First-principles data

According to r2SCAN, ZrTiW [Imma, no. 74] has a states at the Fermi level per eV per atom of its element (Zr 4d) of 1.32, a states at the Fermi level per eV per atom of its element (Ti 3d) of 1.26 and a states at the Fermi level per eV per atom of its element (W 5d) of 0.60.

According to r2SCAN, EuCu [Pm-3m, no. 221] has a log moment slope with log volume of 0.15 and a hydrostatic bulk modulus of 41.4 GPa.

At the r2SCAN level, YCo4Sn2Ge4 [I-42m, no. 121] shows a volume of 16 Å³/atom.

At the r²SCAN shifted to the HSE06 gap level, K2MnH5 [P4/mmm, no. 123] shows a calculated onset above band gap of 0.65 eV, an onset of direct absorption at 10 per μm of 3.52 eV, a direct absorption at 589 nm of 0.022 per μm and an efficiency of an ideal solar cell 0.5 μm thick by direct absorption of 8.6 %.

At the HSE06 level, Dy2Co(SO4)2(TeO3)2 [P-1, no. 2] (remark: 4f moments left out) shows a sizes of the largest moments within atomic spheres (Co) of 2.63 μB.

According to r2SCAN, KZrS2F [P21/m, no. 11] has an electron mass (along b) of 0.35 m_e and an electron mass (along c) of 4.9 m_e.

At the r2SCAN level, BaPd2S3 [P41212, no. 92] shows an electron mass (in the ab plane) of 1.3 m_e and an electron mass (along c) of 0.51 m_e.

According to r2SCAN, Zr4CN3 [R-3m] has a mean Bader basin volume (Zr) of 11.5 Å³, a mean Bader basin volume (C) of 14.0 Å³ and a mean Bader basin volume (N) of 12.9 Å³.

According to r2SCAN, Ag2Zn5Ga4 [C2/m, no. 12] has a field gradient Vzz (Ag) of -3.00 ×10²¹ V/m² and a field gradient's asymmetry (Ag) of 0.59.

According to r2SCAN, Co6RhPt [P-6m2, no. 187] has a states at Fermi level with spin-orbit coupling of 0.78 per eV per atom and a cohesive energy with spin-orbit coupling of 4.82 eV/atom.

According to r2SCAN, Th3CmO8 [R-3m, no. 166] has a formation energy of -3.9 eV/atom.

According to r²SCAN+rVV10, La3BiTe2 [Cmmm, no. 65] has a mean Bader charge (La) of 1.52 e, a mean Bader charge (Bi) of -1.64 e and a mean Bader charge (Te) of -1.46 e.

According to r²SCAN+rVV10, Hg3GeTe2F6 [C2/m, no. 12] has a distance to the next valence band of 0.26 eV.

According to r2SCAN, ordered Mg0.5Zn0.5Ga [Pnma, no. 62] has a colour CIELAB (L*) of 90, a colour CIELAB (a*) of -1, a colour CIELAB (b*) of -2 and a colour CIELAB (C*) of 2.

According to r²SCAN+U, Rb2Cu2Si8O19 [P21/m, no. 11] has a magnetic moment of 0.0 μB/atom.

At the r²SCAN+U level, Ba2V3F12 [P-1, no. 2] shows a hole mass (at 12° from [1−11]) of 22 m_e and a hole mass (at 15° from [111]) of 50 m_e.

At the r2SCAN level, AgSeO4 [P-1, no. 2] shows a magnetic moment of 0.0 μB/atom.

According to r2SCAN, NaAl5Ti2O12 [Pbam, no. 55] has a mean Bader basin volume (Na) of 9.1 Å³, a mean Bader basin volume (Al) of 3.3 Å³, a mean Bader basin volume (Ti) of 6.8 Å³ and a mean Bader basin volume (O) of 13.6 Å³.

At the r2SCAN level, Sc3AgC [Imma, no. 74] shows a plasma frequency of 2.23 eV, a rms Fermi velocity of 1.90 ×10⁵ m/s, a resistivity times mean free path of 23.7 ×10⁻¹⁶ Ω m², a lowest plasma frequency of 1.80 eV, a highest plasma frequency of 2.63 eV and a resistivity times mean free path along best axis of 17.9 ×10⁻¹⁶ Ω m².

According to r2SCAN, RhZnGe [P4/nmm, no. 129] has a nearest neighbours (Zn–Zn) of 2.43 Å and a nearest neighbours (Rh–Ge) of 2.56 Å.

According to r2SCAN, HfTi4Al [Cmmm, no. 65] has a Curie Weiss temperature of -16 K.

According to HSE06, KNa2CrO4 [I222, no. 23] has a calculated least direct gap of 2.51 eV.

According to r2SCAN, KPuO2(NO3)3 [C2/c, no. 15] has a sizes of spin moments (with spin-orbit coupling, Pu) of 1.53 μB and a net spin moment (with spin-orbit coupling) of 1.91 μB per formula unit.

According to r2SCAN, CaZn2GaSi [I-4m2, no. 119] has a unscreened plasma energy of free electrons of 5.62 eV, a least unscreened plasma energy over polarisations of 2.27 eV, a lowest plasmon of 13.79 eV, a plasmonic quality −ε1/ε2 at 633 nm of 0.11, a sunlight absorbed by an opaque piece of 39 % and a daylight through a 10 nm film of 19 %.